Calculated properties

At the r2SCAN+rVV10 level, Cs3Fe2S4 (Pnma) shows an average on-site force constant of Cs of 34 N/m, an average on-site force constant of Fe of 164 N/m and an average on-site force constant of S of 103 N/m. According to r2SCAN, tetragonal BaY2MnS5 (I4/mcm) has an average on-site force constant of Ba of 54 N/m, an average on-site force constant of Y of 104 N/m, an average on-site force constant of Mn of 141 N/m and an average on-site force constant of S of 103 N/m. According to r2SCAN, CuAu-ordered Ga0.5Al0.5N has an average on-site force constant of Ga of 308 N/m, an average on-site force constant of Al of 347 N/m and an average on-site force constant of N of 328 N/m. According to r2SCAN, monoclinic LiAlB2O5 (C2/c) has an average on-site force constant of Li of 62 N/m, an average on-site force constant of Al of 473 N/m, an average on-site force constant of B of 668 N/m and an average on-site force constant of O of 411 N/m. At the r2SCAN+rVV10 level, monoclinic Sr5As2P6 (C2/m) shows an average on-site force constant of Sr of 78 N/m, an average on-site force constant of As of 111 N/m and an average on-site force constant of P of 153 N/m. According to r2SCAN, SrTiIrO6 (P312) has an average on-site force constant of Sr of 92 N/m, an average on-site force constant of Ti of 254 N/m, an average on-site force constant of Ir of 725 N/m and an average on-site force constant of O of 211 N/m. At the r2SCAN+U level, triclinic MgTaV2O6 (P1) shows an average on-site force constant of Mg of 159 N/m, an average on-site force constant of Ta of 444 N/m, an average on-site force constant of V of 268 N/m and an average on-site force constant of O of 212 N/m. At the r2SCAN+rVV10 level, orthorhombic Sr3AsN (Pnma) shows an average on-site force constant of Sr of 82 N/m, an average on-site force constant of As of 60 N/m and an average on-site force constant of N of 98 N/m. At the r2SCAN level, cubic Cs2PdF6 (Fm-3m) shows an average on-site force constant of Cs of 31 N/m, an average on-site force constant of Pd of 804 N/m and an average on-site force constant of F of 133 N/m. At the r2SCAN+rVV10 level, monoclinic Pb2HgO2I2 (C2/m) shows an average on-site force constant of Pb of 85 N/m, an average on-site force constant of Hg of 174 N/m, an average on-site force constant of O of 127 N/m and an average on-site force constant of I of 41 N/m. At the r2SCAN level, monoclinic CaMg2Ga2N4 (Cm) shows an average on-site force constant of Ca of 95 N/m, an average on-site force constant of Mg of 195 N/m, an average on-site force constant of Ga of 279 N/m and an average on-site force constant of N of 228 N/m. According to r2SCAN+rVV10, TiAt2 (P-3m1) has an average on-site force constant of Ti of 79 N/m and an average on-site force constant of At of 64 N/m. At the r2SCAN+U level, rhombohedral Ag3CrF6 (R-3c) shows an average on-site force constant of Ag of 54 N/m, an average on-site force constant of Cr of 438 N/m and an average on-site force constant of F of 101 N/m. At the r2SCAN level, tetragonal KTeOF3 (P4_2/n) shows an average on-site force constant of K of 41 N/m, an average on-site force constant of Te of 449 N/m, an average on-site force constant of O of 240 N/m and an average on-site force constant of F of 89 N/m. According to r2SCAN, YIrSi (Pnma) has an average on-site force constant of Y of 149 N/m, an average on-site force constant of Ir of 149 N/m and an average on-site force constant of Si of 160 N/m. According to r2SCAN+U, schafarzikite-type NiSb2O4 has an average on-site force constant of Ni of 200 N/m, an average on-site force constant of Sb of 328 N/m and an average on-site force constant of O of 203 N/m. According to r2SCAN+rVV10, α-cesium tetraiodocadmate has an average on-site force constant of Cs of 20 N/m, an average on-site force constant of Cd of 89 N/m and an average on-site force constant of I of 42 N/m. At the r2SCAN level, monoclinic Na5AuO4 (C2/m) shows an average on-site force constant of Na of 73 N/m, an average on-site force constant of Au of 397 N/m and an average on-site force constant of O of 158 N/m. At the r2SCAN+rVV10 level, triclinic C4H14F2N2O10P2U2 (P-1) shows an average on-site force constant of F of 89 N/m. According to r2SCAN, tetragonal La4YN5 (I4) has an average on-site force constant of La of 156 N/m, an average on-site force constant of Y of 174 N/m and an average on-site force constant of N of 92 N/m. At the r2SCAN+rVV10 level, tetragonal carbon dioxide (P4_2/mnm) shows an average on-site force constant of C of 1136 N/m and an average on-site force constant of O of 579 N/m. According to r2SCAN+rVV10, tetragonal AgCuZnSnTe4 (I-4) has an average on-site force constant of Ag of 60 N/m, an average on-site force constant of Cu of 73 N/m, an average on-site force constant of Zn of 76 N/m, an average on-site force constant of Sn of 137 N/m and an average on-site force constant of Te of 116 N/m. At the r2SCAN level, rhombohedral potassium magnesium carbonate (R-3m) shows an average on-site force constant of K of 61 N/m, an average on-site force constant of Mg of 140 N/m, an average on-site force constant of C of 885 N/m and an average on-site force constant of O of 384 N/m. At the r2SCAN+rVV10 level, hexagonal SrPtSb (P-6m2) shows an average on-site force constant of Sr of 57 N/m, an average on-site force constant of Pt of 112 N/m and an average on-site force constant of Sb of 148 N/m. At the r2SCAN level, tetragonal Ta2Ir2InSb (I-42d) shows an average on-site force constant of Ta of 234 N/m, an average on-site force constant of Ir of 271 N/m, an average on-site force constant of In of 184 N/m and an average on-site force constant of Sb of 226 N/m. According to r2SCAN+rVV10, orthorhombic ZnGaSnSb3 (Imm2) has an average on-site force constant of Zn of 95 N/m, an average on-site force constant of Ga of 115 N/m, an average on-site force constant of Sn of 139 N/m and an average on-site force constant of Sb of 136 N/m. At the r2SCAN level, monoclinic HfTi5N5 (C2/m) shows an average on-site force constant of Hf of 332 N/m, an average on-site force constant of Ti of 209 N/m and an average on-site force constant of N of 243 N/m. According to r2SCAN+rVV10, hexagonal Rb3Rh2Br9 (P6_3/mmc) has an average on-site force constant of Rb of 20 N/m, an average on-site force constant of Rh of 267 N/m and an average on-site force constant of Br of 77 N/m. According to r2SCAN+rVV10, monoclinic AgAuSe (P2_1) has an average on-site force constant of Ag of 68 N/m, an average on-site force constant of Au of 116 N/m and an average on-site force constant of Se of 119 N/m. According to r2SCAN, cubic holmium gallium garnet (Ia-3d) has an average on-site force constant of Ho of 220 N/m, an average on-site force constant of Ga of 339 N/m and an average on-site force constant of O of 228 N/m. According to r2SCAN, monoclinic NaNd2OsO6 (P2_1/c) has an average on-site force constant of Na of 98 N/m, an average on-site force constant of Nd of 195 N/m, an average on-site force constant of Os of 642 N/m and an average on-site force constant of O of 188 N/m. According to r2SCAN+rVV10, Mg2HgTe3 (Cc) has an average on-site force constant of Mg of 80 N/m, an average on-site force constant of Hg of 62 N/m and an average on-site force constant of Te of 97 N/m.